Simulation summary

Formula & Space group & Method & Heat of formation [eV atom⁻¹] \\
\hline
SrCdBi2 & I4/mmm & DFT (r2SCAN) & -0.58 \\